Computed values

compound; symmetry; case; theory; remark; E_surf [J/m²]
CrRh2Te4; C2/m; (001) surface, 5.9 Å film; HSE; doubtful: it includes the strain energy of another functional's geometry; 1.2
Co8Mo; I4/mmm; (0 0 1) surface plane, 3.5 Å slab; PET-OMat-S (machine-learned potential); -; 2.7